DFT results

1. gas-phase abstraction Cu(hfac)(cod) + H → Cu(cyclo[CH2CH2CHCHCH2CHCHCH])(hfac) + H2, cod: 1,5-cyclooctadiene, hfac: hexafluoroacetylacetonate: ωB97X-D3(BJ) Hirshfeld partial charge on the Cu atom of the first product 0.44 e, interatomic distance for the second product's new H-H bond 0.76 angstrom, second-product Mayer bond order for the new H-H bond 1.00